Simulation summary

HISS predicts that the (110) surface of RuRh2Ga3 (P4/mmm) (8.5 Å film) (remark: doubtful: it includes the strain energy of another functional's geometry) has a surface formation energy of 1.94 J/m2. HSE06 hybrid DFT gives neutral Ni_Ru in rhombohedral NiRu3Sc2 (R-3m, No. 166) (24-atom simulation cell, with respect to the elemental phases) (remark: doubtful: it includes the strain energy of another functional's geometry) a formation energy of 0.23 eV. HISS predicts that the (10-11) surface of Ti7Ni6 (R-3m) (4.1 Å film) has a work function Φ of 4.06 eV. HSE06 hybrid DFT predicts that tetragonal sodium zinc arsenate (I-4, No. 82) has a calculated bandgap of 4.91 eV. WC gives TaNi (P4/nmm) (remark: doubtful: it includes the strain energy of another functional's geometry) an E_f of -0.26 eV atom⁻¹. DFT (PBEsol) gives the tetragonal GaTi5Sb2(101) surface (I4/mcm, No. 140) (slab thickness = 4.6 Å) a density of states within about 0.2 eV of the Fermi energy of 1.426 states/eV per atom. SevenNet-l3i5 (machine-learned potential) predicts that neutral V_Ir (site 1 of 3) in tetragonal CuIr4La2Si3 (P-4m2, No. 115) (30-atom simulation cell, with respect to the elemental phases) has a formation energy of 2.26 eV. r2SCAN+D3(BJ) gives Bi_Te (site 2 of 3) in monoclinic Ti2STe3 (Pm, No. 6) (1 out of 12) a substitutional energy of 1.43 eV. DFT (PBEsol) gives triclinic Al4Cu4Te3SeS4 (P1, No. 1) a CBM effective mass of 0.16 m_e. HSE06 hybrid DFT predicts that the monoclinic Nb3Ta8(110) surface (C2/m, No. 12) (slab thickness = 13.3 Å) (remark: doubtful: it includes the strain energy of another functional's geometry) has a surface formation energy of 2.71 J/m2. DFT (PBEsol) gives Cr_Ti in C15 Co2Ti (Fd-3m, No. 227) (1 out of 8) a substitutional energy of 1.47 eV. mBEEF gives monoclinic Pb6S4SeTe (Cm, No. 8) a calculated largest spacing between adjacent energy levels near the Fermi level of 1.067 eV and a calculated HOMO-LUMO energy gap ΔEHL of 1.067 eV. DFT-LDA gives the rhombohedral PbMgS2(11-20) surface (R-3m, No. 166) (slab thickness = 9.7 Å) (remark: doubtful: it includes the strain energy of another functional's geometry) a surface formation energy of 0.82 J/m2. DFT (PBEsol) gives Cd_Ni in hexagonal barium nickelate (P63mc, No. 186) (1 out of 6) (remark: doubtful: the moment doesn't fit the electron count, so bands are partly filled on this k-mesh) a net magnetic moment of the simulation cell (spin only) of 1.851 μ_B and a largest single-site spin moment (m_max) of 0.173 μ_B. DFT (PBEsol) predicts that neutral V_Ni (site 6 of 7) in orthorhombic GaNi14Ir (Amm2, No. 38) (48 atoms/cell) has a density of states within about 0.4 eV of the Fermi energy of 1.503 states/eV per atom, a spin polarisation in the vicinity of the Fermi level of -48.57 %, a net magnetic moment of the simulation cell (spin only) of 22.84 μ_B and a largest single-site spin moment (m_max) of 0.696 μ_B. rMS-RPBEl predicts that VMo (Pm-3m) has a density of states within about 0.4 eV of the Fermi energy of 0.867 states/eV per atom. N12 predicts that the monoclinic Ni2Pt(100) surface (C2/m, No. 12) (slab thickness = 3.9 Å) (remark: doubtful: it includes the strain energy of another functional's geometry) has a surface formation energy of 2.31 J/m2. SCAN0 predicts that Fe substituting for Sb (site 2 of 3) in SbTe (P-3m1) (1 in 24) (remark: doubtful) has a calculated largest spacing between adjacent energy levels near the Fermi level of 0.417 eV, a calculated HOMO-LUMO energy gap ΔEHL of 0.417 eV and a net magnetic moment of the simulation cell (spin only) of 5 μ_B. r2SCAN+D4 predicts that neutral Ar_i in cubic Zn2Hg2OF6 (Fd-3m, No. 227) (44-atom simulation cell, with respect to the elemental phases) has a formation energy of 3.60 eV. CAM-B3LYP gives trigonal AlGa5AsSb5 (P3m1, No. 156) (remark: doubtful: the run may have ended in a false, metastable or unconverged electronic or spin state) a calculated largest spacing between adjacent energy levels near the Fermi level of 1.141 eV and a calculated HOMO-LUMO energy gap ΔEHL of 1.141 eV. SevenNet-l3i5+D3(BJ) (machine-learned potential) predicts that As_Te (3-fold site) in monoclinic diindium tritelluride (Cm, No. 8) (1 out of 21) has a substitutional energy of 0.55 eV. DFT-LDA gives the (11-20) surface of Hg2Zn3Se2Te3 (R3m) (6.5 Å film) an ionization energy of 5.43 eV. DFT (PBEsol) predicts that orthorhombic CoTi3Si2 (Pnnm, No. 58) (remark: without LO-TO splitting) has a maximum zone-center phonon frequency (no LO-TO splitting) of 462 cm^-1. DFT (PBEsol) predicts that cubic Bi4U3Y (Pm-3m, No. 221) has a magnetic moment per atom of 1.02 μ_B/atom.